Calculated properties

- Ca2SiO4 in C2/c: r2SCAN meta-GGA dNN(Si–O) 1.63 Å, dNN(Ca–O) 2.24 Å
- PdSO3 in P2_1/m: r2SCAN+rVV10 dNN(S–O) 1.48 Å, dNN(Pd–O) 2.03 Å
- BaMn2PN in Cmcm: r2SCAN meta-GGA mean-field transition temperature TMF 1640 K, Curie-Weiss temperature θCW -3330 K, bandwidth of the spin-wave dispersion 204 meV, slowest magnon speed 23 km s⁻¹
- KLiZnO2 in C2/m: r2SCAN shifted to the HSE06 gap direct optical absorption onset E_onset at 1 μm⁻¹ 3.99 eV, calculated energy difference ΔE (absorption onset minus band gap) 0.03 eV, direct optical absorption onset E_onset at 10 μm⁻¹ 4.86 eV, direct absorption coefficient at 589 nm 0.00 per μm, ideal solar cell efficiency for a 0.5 μm thick absorber with direct absorption only 0.0 %
- LaYMg in Cmcm: r2SCAN meta-GGA imaginary dielectric function ε2 (interband only) at 0.5 eV 68, imaginary dielectric function ε2 (interband only) at 0.75 eV 63, imaginary dielectric function ε2 (interband only) at 1 eV 41, imaginary dielectric function ε2 (interband only) at 1.25 eV 30, imaginary dielectric function ε2 (interband only) at 1.5 eV 23, imaginary dielectric function ε2 (interband only) at 2 eV 20
- BaPtSi2 in Cmcm: r2SCAN meta-GGA volume 21.8 Å3/atom
- Cd(HF2)2 in Fddd: r2SCAN meta-GGA hole effective mass along b 4.2 m0, hole effective mass along a 10 m0, effective mass of holes in the c direction 18 m0
- LaVNiP2 in I-4m2: r2SCAN meta-GGA lightness (L*) 74, CIELAB a* 3, b* coordinate in CIELAB colour space 2, CIELAB chroma 4
- Ca3BiRu4O14 in R-3m: r2SCAN meta-GGA formation energy relative to the convex hull 0.0 meV per atom, E_coh 5.18 eV per atom, density 6.02 g cm⁻³, ΔEf with SOC -1.819 eV per atom
- RbV3F9 in P6/mmm: r2SCAN+U optical absorption per unit volume of a small spherical particle in water between 400 and 700 nm 0.11 μm²/μm³, optical absorption per unit volume of a small spherical particle in water between 700 and 1350 nm 2.6 μm²/μm³
- Cu5Sb in Cmmm: r2SCAN meta-GGA bulk modulus K 131 GPa
- ordered Mg0.5Zn2.5Ga4 in I-4: r2SCAN meta-GGA dNN(Zn–Ga) 2.52 Å, shortest Ga–Ga bond length 2.60 Å, dNN(Mg–Ga) 2.88 Å